Crystal & Case & Method & Remark & Result \\
\hline
amorphous Ga-Zn mixed oxide with a molar Ga-to-Zn ratio of 5:1 & O atom (bonded to 3 Ga; 3.02 Å from the defect) at an O vacancy holding one H (charge -1; as H on metal; the missing O was bonded to 2 Ga and 1 Zn; nearest metals Ga at 1.6 Å, Ga at 1.6 Å, Zn at 2.3 Å, Ga at 2.9 Å and Ga at 3.1 Å) & HSE06 on r²SCAN geometries & such values missed their lab check; a learned potential made the glass; metals trap two of the electrons & C_Q(¹⁷O) 6.27 MHz \\
bare Ge(100), with buckled dimers (p(2×2)) & reaction SiCl3* → SiCl2* + Cl* (further dissociation; following Si2Cl6 → SiCl3* + SiCl3*; the grafted Si is bonded to one Ge of the surface; SiCl3 = trichlorosilyl), 1.28 nm² cell & r²SCAN+rVV10 & - & interatomic distance of the newly created Cl-Ge bond in the reaction product 2.20 Å; interatomic distance of the newly created Si-Ge bond in the reaction product 2.47 Å \\